* pristine CoSi2(111) terminated by a complete Si–Co–Si triple layer, surface Co atom (bonded to H and 7 Si; 0.5 Å below the adsorbate-free surface's top heavy atom) beside reacted SiH3(NEt2) (split into C4H12NSi (on Co and Si) and H (on Co and Si)), coverage = 0.91/nm2: PBEsol ΔSCF on r2SCAN+rVV10 geometries (remark: its lab check passed, but had no case like this; its calibration, in a metal, may not carry over; other products may be lower) Co 2p3/2 XPS peak position on a Fermi-referenced binding-energy scale calibrated with one measured line 778.51 eV
* amorphous In-Ga-Zn-O (In:Ga:Zn = 2:2:1), H atom (of a hydroxyl; nearest O at 0.986 and 1.78 Å; its O has In at 2.08 Å (which has 5 O), In at 2.26 Å (6 O), In at 2.59 Å (5 O)) at interstitial H (charge -1; as a hydroxyl; nearest metals In at 2.6 Å, In at 2.6 Å, In at 2.7 Å, Ga at 2.8 Å and In at 2.8 Å): HSE06 on r2SCAN geometries (remark: such values missed their lab check, which had only other elements; a learned potential made the glass; it may ionize in a larger cell; metals trap two of the electrons, and in HSE06 such forms are almost never as stable as charge +1) electric quadrupole coupling constant C_Q of the ²H nucleus 0.230 MHz, quadrupolar asymmetry 0.06
* one Y atom on unsupported monolayer h-BN with a hole formed by removing one N and its three neighbours, its 6 rim atoms replaced with O: RPBE on r2SCAN+rVV10 geometries (remark: the same calculation in r2SCAN+rVV10 missed its lab check) E_bind at the most favourable binding site, free-atom reference, positive when bound 1.02 eV, penetration transition-state energy vs. free atom -0.77 eV, relative energy of the deepest site (zero: adatom on pristine sheet) -1.07 eV, energy change from an adatom on the pristine sheet to the transition state for crossing the sheet -0.83 eV
* bare Cu(111), C atom (bonded to 2 H, O and C) of intact adsorbed BuOH, coverage 1.14 per nm²: r2SCAN ΔSCF on r2SCAN+rVV10 geometries (remark: its lab check passed, but had no case like this) C 1s XPS peak position on a Fermi-referenced binding-energy scale calibrated with one measured line 286.51 eV
* an isolated pair of neutral Ni and Cs atoms, lowest electronic state found, relative to the separate atoms: scalar-relativistic PBE0 (remark: not checked against measurements) potential energy of interaction with the atoms 1.3 Å apart 37.00 eV, potential energy of interaction with the atoms 1.4 Å apart 23.03 eV, potential energy of interaction with the atoms 1.5 Å apart 14.07 eV, potential energy of interaction with the atoms 1.6 Å apart 8.329 eV, potential energy of interaction with the atoms 1.8 Å apart 2.484 eV, potential energy of interaction with the atoms 2 Å apart 0.433 eV
* precursor complex in the gas-phase ligand metathesis of BBr3 with AlCl3 giving BBr2Cl and AlBrCl2, singlet state: ωB97X-D3(BJ) entropy change from the isolated reactants at 298 K and 1 bar -145.8 J/(mol K), Hirshfeld charge of the first reactant fragment 0.26 e
* anatase modification of TiO2, (001) film at 50% of the full misfit strain on CaRuO3, space group I41/amd: PBEsol (remark: not checked against measurements) frequency of the lowest optical mode at Γ in the 24-atom cell without LO-TO splitting 68 1/cm, highest optic-mode wavenumber at the Brillouin-zone centre (cell of 24 atoms, LO–TO splitting omitted) 798 1/cm
* a-InGaZnO4, O atom (bonded to 1 In, 2 Ga and 1 Zn; 3.68 Å from the defect) at interstitial H (charge -1; as a hydroxyl; nearest metals Zn at 2.4 Å, Zn at 2.5 Å, Ga at 2.5 Å, Ga at 2.5 Å and In at 2.8 Å): r²SCAN (remark: such values missed their lab check; a learned potential made the glass; metals trap two of the electrons, and in HSE06 such forms are almost never as stable as charge +1; the sign means little, as η is near 1) ¹⁷O C_Q -2.62 MHz, quadrupolar asymmetry 0.97
* one Nb atom on a free-standing trigonal-prismatic (1H) MoS2 monolayer with two adjacent S top-bottom pairs missing: r2SCAN+rVV10 (remark: this method missed its lab check) penetration transition-state energy vs. free atom -4.11 eV, formation energy of the pass-through transition state, referenced to bulk Nb 2.65 eV, energy change from an adatom on the pristine sheet to the transition state for crossing the sheet -1.45 eV
* reaction of Si(NH2)3-NHSi(NH2)3 (SiN cluster model) with liquid water to break the Si-N bond, associative route in pure H₂O, 3 explicit waters in addition to the reactants: ωB97M-V/SMD//B3LYP-D4 (remark: this method missed its lab check) free energy of the product complex with respect to the isolated reactants at 25 °C -48.9 kJ/mol
* β-Si3N4(0001) with OH and NH coverages of 6.0 and 6.0 nm⁻², etch step (*N)2(*NH)Si(OH) + H2O(g) → (*N)2Si(OH)2···*NH2 (H2O adding across the Si-N back bond (to *NH)), 1.50 nm² slab model: transition-state theory on HSE06-D3(BJ)//r2SCAN+rVV10 (remark: r2SCAN+rVV10 missed its lab check on barriers; the surface is metastable, as it has a lower form) log₁₀[r(1 Torr, 25 °C)/s⁻¹] for reaction from the gas phase (r per free site) -24.0, log₁₀[r(1 Torr, 250 °C)/s⁻¹] for reaction from the gas phase (r per free site) -12.9, log₁₀[r(1 Torr, 600 °C)/s⁻¹] for reaction from the gas phase (r per free site) -6.8, base-10 logarithm of the first-order rate constant in s⁻¹ for reaction of the adsorbed reactant at 25 °C -22.0, base-10 logarithm of the first-order rate constant in s⁻¹ for reaction of the adsorbed reactant at 250 °C -7.3, base-10 logarithm of the first-order rate constant in s⁻¹ for reaction of the adsorbed reactant at 600 °C 0.6
* EtCOOH adsorbed on bare Ge(100), with buckled dimers (p(2×2)), 0.78 intact molecules per nm²: r2SCAN+rVV10 slab deformation energy 0.11 eV, adsorbate distortion energy 0.18 eV, interaction energy between the deformed adsorbate and the deformed surface -1.35 eV, non-local van der Waals contribution to the adsorption energy -0.25 eV
* third transition state in the aqueous cleavage of the B-O bond of B(OH)2-OSi(OH)3 (a cluster model of borosilicate glass) by H2SO4, 3 further explicit waters, etchant at 1 mol/L, its parts already together, associative path; at this point: B-O breaks: ωB97M-V/SMD//B3LYP-D4 Wiberg bond index of the B–O bond to the leaving group 0.30, partial charge on the central B from IAO population analysis 0.91 e, leaving-oxygen IAO charge -0.80 e
* hydroxylated (-111) face of monoclinic-phase HfO2 bearing 2.3 terminal and 2.3 bridging OH groups per square nanometer, N atom (in C4H13HfN2O; bonded to 2 C and Hf, and to Hf of the surface; one of 2 alike) of the adsorbed product of the step O-Hf(NMe2)3* + H2O → O-Hf(NMe2)2(OH)* + HNMe2 (earlier: Hf(NMe2)4 binds at O-H and loses NMe2 as HNMe2), coverage = 0.76/nm2: r2SCAN on r2SCAN+rVV10 geometries (remark: the product may have lower forms) net Bader charge of the nitrogen atom in the ground state -1.30 e, N Bader charge (core-hole state, incl. hole charge) -1.21 e, extra electrons in the adsorbate's Bader volumes with the core hole relative to the ground state (overestimate of charge transfer) 0.23, max–min spread in initial-state N 1s chemical shifts among like atoms 0.15 eV
* N vacancy near the interface of Si3N4 on the polar faces of Al0.25Ga0.75N, 3.7 Å into amorphous Si3N4 from interface 2 (N face, (000-1), of Al0.25Ga0.75N), site bonded to 3 Si: TASK (remark: one site in one model; includes a wider rearrangement of the stack; the carrier is trapped on other atoms nearby; not converged with the cell's size; the same calculation in HSE06 missed its lab check) effective correlation energy U for defect charge q = +1 1.58 eV, effective correlation energy U for defect charge q = 0 -0.08 eV
* SiClI3* → SiI3* + Cl* on the Si/Ti-terminated C54-TiSi2(131) surface (lattice parameters a < b < c): harmonic transition-state theory on optB88-vdW//rev-vdW-DF2 (remark: the same calculation in rev-vdW-DF2 missed its lab check on barriers; it probably has a faster way to split; only an estimate, as no saddle converged; a reactant or product has no intact minimum) log10 of the reverse reaction rate per site in s⁻¹ at unit coverages and 300 °C -2.1
* amorphous In-Ga-Zn oxide (In:Ga:Zn = 4:2:3), In atom (bonded to 6 O; 2.81 Å from the defect) at interstitial H (charge -1; as a hydroxyl; nearest metals Zn at 2.3 Å, Zn at 2.5 Å, Zn at 2.7 Å, In at 2.7 Å and In at 2.8 Å): r²SCAN (remark: not checked against measurements; a learned potential made the glass; it may ionize in a larger cell; metals trap two of the electrons, and in HSE06 such forms are almost never as stable as charge +1; without the cell's charged background, about 0.2 eV higher per unit of positive charge; with the core hole its sign may differ) initial-state indium 1s core-electron binding energy minus its mean value in the film without defects 0.11 eV, change in the atom's initial-state In 1s binding energy on introducing the defect 0.28 eV
* gas-phase reaction SbH2(SH) → SbH + H2S: CCSD(T)//PBE0-D3(BJ) (remark: not checked against measurements; the products need a change of spin) one-step enthalpic barrier at 298 K 168.6 kJ/mol
* the reaction ScCp2Cl* + AlCl2* → ScCp2* + AlCl3* on Al/Sc-terminated Al3Sc(111): RPBE//rev-vdW-DF2 (remark: this method puts whole depositions too far uphill) reaction energy E_rxn, non-interacting separate adsorbates 0.68 eV
* molybdenum silicide (MoSi2) in I4/mmm, isolated 0.68 nm thick (110) slab, 3 layers of atoms, upper face decorated with ordered fluorine adatoms at an areal density of 5.6 nm⁻²: r²SCAN (remark: not checked against measurements) E_ads per F atom (vs. ½ F2, negative = exothermic, ZPE excluded) -3.71 eV
* clean Ru(0001), reaction Ru(tmm)(CO)3 → Ru(tmm)(CO)2* + CO* (Ru(tmm)(CO)3 = tricarbonyl(trimethylenemethane)ruthenium) at a full inhibitor layer of trichloro(propyl)silane (bound by Si(nPr)Cl3 → SiC3H7Cl* + 2 Cl*; 1.3 per nm²), 1.57 nm² surface unit cell, gas-phase pressure of 10 Pa: transition-state theory on optB88-vdW//r2SCAN+rVV10 (remark: not checked against measurements; a higher saddle may lie on the way; the inhibitors move aside, over an unknown barrier; with estimated vibrations) log₁₀ of the net reaction rate per surface site (s⁻¹) at 150 °C, side reactions ignored 4.2, log₁₀ of the net reaction rate per surface site (s⁻¹) at 250 °C, side reactions ignored 4.2, log₁₀ of the net reaction rate per surface site (s⁻¹) at 350 °C, side reactions ignored 4.1
* gas-phase reaction V(OEt)4 + NH3 → V(NH2)(OEt)3 + EtOH: transition-state theory on ωB97M(2)//PBE0-D3(BJ) (remark: not checked against measurements; the barrier from the reactants' complex may be much higher) log10 k_eff (s⁻¹) per molecule at 100 Pa co-reactant pressure and 200 °C -4.8, log10 k_eff (s⁻¹) per molecule at 100 Pa co-reactant pressure and 300 °C -3.7, log10 k_eff (s⁻¹) per molecule at 100 Pa co-reactant pressure and 400 °C -2.8
* SiHF3 adsorbed on Rh(211): rev-vdW-DF2 (remark: this method missed its lab check; some starts fell apart, so it may be short-lived) adsorption energy (negative values indicate binding) -0.22 eV, reaction energy to form it from the gases HF, SiH4 and H2 -4.13 eV
* (110)-oriented bcc W surface annealed after dosing with 4.4 O atoms per nm² at random positions, 2-sample average, 114 Å² lateral cell: r²SCAN d_W-O (mean, added atom–substrate bonds) 2.05 Å
* a-In2O3, O atom (bonded to 4 In; 3.03 Å from the defect) at interstitial H (charge -1; as H on metal; nearest metals In at 1.8 Å, In at 2.3 Å, In at 2.5 Å, In at 2.5 Å and In at 3.2 Å): LAK on r2SCAN geometries (remark: such values missed their lab check; a learned potential made the glass; usually not the lowest form at this charge) ¹⁷O C_Q 1.47 MHz
* additional Cl atom in a-Ta36Si14N50, average over simulation cells: r²SCAN (remark: not checked against measurements; a most stable site has a host atom moved to another place, and a lower one may have been missed; the glass itself settled at a site, which makes this unsure; a learned potential made the glass) zero-point correction to the solution energy at the most stable site (from Cl2 gas) 0.03 eV
* α-cristobalite SiO2(101) with single silanols (one OH per surface Si) at 4.9 per nm², reaction O-Hf(C5H5)(NMe2)2* + OH → O-Hf(C5H5)(NMe2)(NMeCH2)* + H2O (hydrogen abstraction by a radical; following O-H* + HfCp(NMe2)3 → O-Hf(C5H5)(NMe2)2* + HNMe2; the grafted Hf is bonded to one O of the surface), lateral cell area of 1.63 nm²: RPBE//r2SCAN+rVV10 (remark: not checked against measurements) E_rxn (separated products vs. separated reactants) -1.33 eV, reaction energy from separated reactants to separated products, best site found -1.38 eV
* gas-phase reaction TaF4(OtBu) → TaF3(OtBu) + F: r2SCAN-D4//PBE0-D3(BJ) enthalpy of bond dissociation at 298 K 591.2 kJ/mol
* breaking of the Ti-O bond in a cluster model of TiO2, Ti(OH)3-OTi(OH)3, on reaction with HF2⁻ in the aqueous phase, 1 M etchant, 3 more waters treated explicitly, bond from the metal to the incoming group forms first: ωB97M-V/SMD//B3LYP-D4 (remark: this method missed its lab check; includes the metal's uptake of water; the metal may hold too few waters; forms with a further bridge, which can be much lower, were left out) reactant complex (RC) electronic energy relative to infinitely separated reactants -76.0 kJ/mol, TS1 electronic energy relative to infinitely separated reactants (Ti-F bond forming, H transferring) -61.7 kJ/mol, Eel(INT1, bond intact, new non-water group on the metal) − Eel(separated reactants) -117.9 kJ/mol, electronic energy at the second saddle point (forming Ti···F bond) with the separated reactants taken as zero -86.8 kJ/mol, electronic energy change from separated reactants to the second intermediate, in which the metal has gained a ligand other than water and the bond is still intact -149.7 kJ/mol, electronic energy of the hydrogen-transfer transition state (TS3) referenced to the infinitely separated reactants -100.7 kJ/mol
* NiAl(110) (clean surface), surface Ni atom (bonded to 6 Al and 4 Ni, and to N of the adsorbate; 0.1 Å below the adsorbate-free surface's top heavy atom) beside intact adsorbed NH, coverage = 1.08/nm2: r2SCAN ΔSCF on r2SCAN+rVV10 geometries (remark: its lab check passed, but had no case like this) Ni 2p3/2 XPS peak position on a Fermi-referenced binding-energy scale calibrated with one measured line 852.66 eV, ΔBE(Ni 2p3/2) vs. the substrate peak -0.21 eV, initial-state part of BE(Ni 2p3/2) − BE(substrate Ni 2p3/2) 0.01 eV, final-state term of ΔEB(Ni 2p3/2) relative to the substrate peak -0.22 eV
* CH3CCHC(CH2)O* → CH2CCHC(CH2)O* + H* on Mo(110): rev-vdW-DF2 (remark: not checked against measurements) reaction energy E_rxn, non-interacting separate adsorbates -0.17 eV
* the gas-phase ion-pair formation e⁻ + SiMe(NH2)3 → SiMe(NH2)2⁺ + NH2⁻ + e⁻: r2SCAN-D4//ωB97X-D3(BJ) (remark: not checked against measurements) thermochemical threshold Eth(0 K) 9.44 eV